Computed values

We ran r²SCAN+U shifted to the HSE06 gap on monoclinic Ca3Co3(AsO4)4 (P21/c, No. 14) and found that its direct-transition absorption onset at α = 1 × 10⁴ cm⁻¹ is 4.33 eV, its calculated excess of the optical onset over the energy gap is 0.13 eV, its direct-transition absorption onset at α = 10 × 10⁴ cm⁻¹ is 5.84 eV, its direct absorption coefficient at 589 nm is 0.00 per μm and its ideal solar cell efficiency for a 0.5 μm thick absorber with direct absorption only is 0.0 %.

When AuC3NH5Cl (P21/m) is calculated with r²SCAN+rVV10 shifted to the HSE06 gap, the direct-transition absorption onset at α = 1 × 10⁴ cm⁻¹ is 4.57 eV, the calculated excess of the optical onset over the energy gap is 0.20 eV, the direct-transition absorption onset at α = 10 × 10⁴ cm⁻¹ is 4.57 eV, the direct absorption coefficient at 589 nm is 0.00 per μm and the ideal solar cell efficiency for a 0.5 μm thick absorber with direct absorption only is 0.0 %.

When monoclinic CdBr2·2H2O (C2/m, No. 12) is calculated with r²SCAN+rVV10 shifted to the HSE06 gap, the direct-transition absorption onset at α = 1 × 10⁴ cm⁻¹ is 4.87 eV, the calculated excess of the optical onset over the energy gap is 0.54 eV, the direct-transition absorption onset at α = 10 × 10⁴ cm⁻¹ is 5.47 eV, the direct absorption coefficient at 589 nm is 0.00 per μm and the ideal solar cell efficiency for a 0.5 μm thick absorber with direct absorption only is 0.0 %.

When beta-pentalithium aluminate is calculated with r²SCAN shifted to the HSE06 gap, the direct-transition absorption onset at α = 1 × 10⁴ cm⁻¹ is 6.89 eV, the calculated excess of the optical onset over the energy gap is 0.10 eV, the direct-transition absorption onset at α = 10 × 10⁴ cm⁻¹ is 7.24 eV, the direct absorption coefficient at 589 nm is 0.00 per μm and the ideal solar cell efficiency for a 0.5 μm thick absorber with direct absorption only is 0.0 %.